Simulation summary

| compound | space group | theory | electronic permittivity | lowest optical vibration at Γ [cm⁻¹] | highest vibration at Γ, with the longitudinal shift [cm⁻¹] | mean frequency of the polar vibrations [cm⁻¹] |
|---|---|---|---|---|---|---|
| monoclinic hafnium titanium sulfide (HfTi2S6) | C2/m, No. 12 | r2SCAN meta-GGA | 11.17 | 47 | 376 | 99 |